| compound | case | theory | remark | result |
|---|---|---|---|---|
| bare W(100) | one impact of a neutral 8 eV He atom, incident along the normal, on a line that passes 1.18 Å from W at the top and 1.37 Å from W 1.5 Å below the top, slab at 0 K, depths below the host's highest atom, negative above it | r2SCAN molecular dynamics | one trajectory, not a mean | Ek(slab) after 0.7 fs 0.00 eV; Ek(slab) after 4 fs 0.00 eV; Ek(slab) after 7.3 fs 0.00 eV; Ek(slab) after 10.8 fs 0.00 eV; Ek(slab) after 14.6 fs 0.03 eV; Ek(slab) after 19.1 fs 0.13 eV |
| bare Pt(111) surface | one impact of a neutral 6.8 eV Xe atom, incidence angle 45° from the surface normal, impact parameters 1.34 and 1.03 Å to two top-layer Pt atoms, slab at 0 K, depth measured from the topmost host atom, positive inward | r2SCAN molecular dynamics | one trajectory, not a mean | Ek(slab) after 133.1 fs 0.92 eV; Ek(slab) after 193.1 fs 1.32 eV; Ek(slab) after 250.3 fs 0.78 eV; Ek(slab) after 278.4 fs 0.85 eV; Ek(slab) after 335.1 fs 1.48 eV; Ek(slab) after 376.2 fs 1.63 eV |
| clean Si(100) surface with the p(2×2) buckled-dimer reconstruction | one impact of a neutral 50 eV Ar atom, incident at 75° from the normal, on a line that passes 0.90 Å from Si at the top and 1.96 Å from Si 0.7 Å below the top, slab at 0 K, depths below the host's highest atom, negative above it | r2SCAN molecular dynamics | one trajectory, not a mean | Ek(slab) after 0.8 fs 0.00 eV; Ek(slab) after 5 fs 0.00 eV; Ek(slab) after 9.2 fs 0.00 eV; Ek(slab) after 13.4 fs 0.01 eV; Ek(slab) after 17.6 fs 0.04 eV; Ek(slab) after 21.8 fs 0.07 eV |